First-principles data

Sr₅N₂S₂ in C2/m was studied in mTASK, where its calculated lowest direct bandgap equals 3.153 eV.
Within HSE06, Al₃BP₃As in Pmm2 is found to have a calculated lowest direct bandgap of 1.310 eV.
A (010) film of SrSn2Se3 (about 11 Å thick (on the ordered crystal's own axes), with S for the outermost Se) was studied in HSE12, where its calculated lowest direct bandgap equals 1.690 eV.
Within HSE06, the Ag₂BaSiSe₂Te₂(110) surface in Fmm2 (3.6 Å film) is found to have a calculated lowest direct bandgap of 2.587 eV.
Within r2SCAN+D3(BJ)-ATM, an atomically thin sheet of PtSn₄S₈Se₂ in Cm (1 layer) is found to have a calculated lowest direct bandgap of 1.558 eV.
Within MS2, FeMg₂BaH₈ in P-3m1 is found to have a calculated lowest direct bandgap of 2.482 eV.
Within N12-SX, the (100) surface of CaAlSiN3 in P21 (14.7 Å film) is found to have a calculated lowest direct bandgap of 3.108 eV. Measurements on bulk CaAlSiN3 (orthorhombic, Cmc21) find a band gap of 4.91 eV.
the Al₂BaTe₄(101) surface in P4/nbm (13.1 Å film) was studied in PBEsol, where its calculated lowest direct bandgap equals 1.606 eV.
Within BEEF-vdW, the HgNa₂F₄(010) surface in C2/m (5.1 Å film) is found to have a calculated lowest direct bandgap of 1.646 eV.
Within TASK, the HgCd₄S₂Se₃(11-20) surface in R3m (4.2 Å film) is found to have a calculated lowest direct bandgap of 2.793 eV.
Within HISS, the ordered ZnSe₀.₅Te₀.₅(010) surface in Cm (8.3 Å film) is found to have a calculated lowest direct bandgap of 3.101 eV. Experimentally, bulk ZnSe0.5Te0.5 (alloy, F-43m) has a band gap of 2.3 eV.
An atomically thin sheet of NiPt₃O₈ in R-3m (1 layer) was studied in HISS, where its calculated lowest direct bandgap equals 2.857 eV.
the ordered In₀.₅Al₀.₅P(110) surface in I-42d (6.0 Å film) was studied in GW (G0W0@r2SCAN), where its calculated lowest direct bandgap equals 2.028 eV. As measured, In0.5Al0.5P (alloy, F-43m) has a smallest direct gap of 2.61 eV (film, 6e+17 carriers per cm³, p-type cladding layer in laser structure, photoreflectance).
Within HSE06, SnRa₂ in Fm-3m is found to have a calculated lowest direct bandgap of 0.523 eV.
Within HSE06, the (11-20) surface of RbNaHg2Br6 in R-3 (7.1 Å film) (remark: doubtful: the cells may differ in a second way, such as a distortion that only some of them made, so their differences needn't come from the stated change) is found to have a calculated lowest direct bandgap of 3.745 eV.
Within r2SCAN+rVV10, the AlAg₂BO₄(100) surface in I-4 (4.8 Å film) is found to have a calculated lowest direct bandgap of 2.404 eV.
The (010) surface of Sc2InN3 in C2/c (4.8 Å film) was studied in HSE06, where its calculated lowest direct bandgap equals 0.416 eV.
the Cd₃BeS₄(100) surface in I-42m (8.4 Å film) was studied in LDA, where its calculated lowest direct bandgap equals 0.660 eV.
Zr₂Hf₃SSe₉ in Cm was studied in HSE12, where its calculated lowest direct bandgap equals 1.511 eV.
An atomically thin sheet of In₂Te₅(II) in C2/c (3 layers) was studied in HSE12, where its calculated lowest direct bandgap equals 1.681 eV.
Cs2Al2P2S in C2/m was studied in HISS+SOC, where its calculated lowest direct bandgap equals 3.149 eV and its harmonic mean of the directional hole effective masses equals 0.628 m₀.
An atomically thin sheet of SbS₂ in C2/m (2 layers) was studied in r2SCAN+rVV10, where its calculated lowest direct bandgap equals 2.019 eV.
the PbBa₂F₆(100) surface in Immm (8.6 Å film) was studied in HISS, where its calculated lowest direct bandgap equals 6.864 eV.
the Al₂CO(110) surface in I-42d (7.8 Å film) was studied in HSE06, where its calculated lowest direct bandgap equals 2.184 eV.